Computed values

Q: What does HSE06 hybrid DFT give for a neutral Vac<sub>S</sub> center in ZrAsS (space group C2/m) (30-atom cell)?
A: The density of states within about 0.4 eV of the Fermi level is 0.159 states/eV per atom.